With DFT (r2SCAN), we obtain for WC-type MoN (space group P$\bar{6}$m2) an E$_{form}$ of -0.4 eV per atom. Experimentally, MoN (phase not stated) has a formation enthalpy of -70 kJ/mol, or -0.363 eV/atom.
With r²SCAN+U, we obtain for TiGe2O6 (space group C2/c) an E$_{form}$ of -2.3 eV per atom.